Simulation summary

N-phase sodium niobium oxide by r²SCAN (remark: without LO-TO splitting) → highest zone-center phonon 916 cm-1
Tb₂SiO₄Se (Pbcm) by r²SCAN (remark: without LO-TO splitting) → highest zone-center phonon 975 cm-1
Co(SO₄)₂ (C2/m) by r2SCAN+U+rVV10 (remark: without LO-TO splitting) → highest zone-center phonon 1314 cm-1
Y₃Mg₂VS₈ (R3̄m) by r²SCAN (remark: without LO-TO splitting) → highest zone-center phonon 366 cm-1
Co₅SbO₈ (C2/c) by r2SCAN+U (remark: without LO-TO splitting) → highest zone-center phonon 670 cm-1
ZnC4N2S4O8F12 (P21/c) by r2SCAN+rVV10 (remark: without LO-TO splitting) → highest zone-center phonon 1374 cm-1
Ba₃SrY₂Sb₂O₁₂ (R3) by r²SCAN (remark: without LO-TO splitting) → highest zone-center phonon 756 cm-1
vlasovite (Na₂ZrSi₄O₁₁) (C2/c) by r²SCAN (remark: has imaginary modes; without LO-TO splitting) → highest zone-center phonon 1144 cm-1
Sr₄OI₆ (P6₃mc) by r2SCAN+rVV10 (remark: without LO-TO splitting) → highest zone-center phonon 342 cm-1
Ba₂TaWO₆ (Fm3̄m) by r2SCAN+U (remark: without LO-TO splitting) → highest zone-center phonon 789 cm-1
Rb₂Ti(IO₃)₆ (R3̄) by r²SCAN (remark: without LO-TO splitting) → highest zone-center phonon 849 cm-1
GaCrSbO6 (P42nm) by r2SCAN+U (remark: without LO-TO splitting) → highest zone-center phonon 793 cm-1
LiMnPO₄ (LMP) (Cmcm) by r2SCAN+U (remark: without LO-TO splitting) → highest zone-center phonon 1118 cm-1
Sr₂BiIrO₆ (P2₁/c) by r²SCAN (remark: has imaginary modes; without LO-TO splitting) → highest zone-center phonon 645 cm-1
MgCdSeS (P3m1) by r2SCAN+rVV10 (remark: without LO-TO splitting) → highest zone-center phonon 315 cm-1
CdBeTe2 (P-4m2) by r2SCAN+rVV10 (remark: without LO-TO splitting) → highest zone-center phonon 445 cm-1
ZnTiO₃ (zinc metatitanate) (Cmc2₁) by r²SCAN (remark: without LO-TO splitting) → highest zone-center phonon 774 cm-1
ilmenite silver metaantimonate by r²SCAN (remark: has imaginary modes; without LO-TO splitting) → highest zone-center phonon 648 cm-1
Ba₂CaCrN₄ (Pmmn) by r²SCAN (remark: has imaginary modes; without LO-TO splitting) → highest zone-center phonon 874 cm-1
Na₃GaB₄O₉ (P2₁/m) by r²SCAN (remark: without LO-TO splitting) → highest zone-center phonon 1394 cm-1
BaAgBiSe₃ (P2₁/m) by r2SCAN+rVV10 (remark: without LO-TO splitting) → highest zone-center phonon 163 cm-1
Mo₅Ge₃C (P6₃/mcm) by r²SCAN (remark: without LO-TO splitting) → highest zone-center phonon 679 cm-1
BaPdSe2 (Cmcm) by r2SCAN+rVV10 (remark: without LO-TO splitting) → highest zone-center phonon 262 cm-1
NaSr3PdO6 (R-3c) by r²SCAN (remark: without LO-TO splitting) → highest zone-center phonon 569 cm-1
Mn₂AlCr₃Se₈ (R3̄m) by r²SCAN (remark: without LO-TO splitting) → highest zone-center phonon 317 cm-1
Co₂GeF₈ (P1̄) by r2SCAN+U (remark: without LO-TO splitting) → highest zone-center phonon 653 cm-1
La4Cu6MnS10 (P-1) by r²SCAN (remark: without LO-TO splitting) → highest zone-center phonon 338 cm-1
ZnMnInS₄ (Imma) by r²SCAN (remark: without LO-TO splitting) → highest zone-center phonon 361 cm-1
BaTaAsO₆ (P312) by r²SCAN (remark: without LO-TO splitting) → highest zone-center phonon 767 cm-1
CsLaS₂ (R3̄m) by r2SCAN+rVV10 (remark: without LO-TO splitting) → highest zone-center phonon 247 cm-1
GaV2O6 (Cm) by r2SCAN+U (remark: has imaginary modes; without LO-TO splitting) → highest zone-center phonon 989 cm-1
Cu₂O₃ (dicopper trioxide) (Fdd2) by r²SCAN (remark: without LO-TO splitting) → highest zone-center phonon 644 cm-1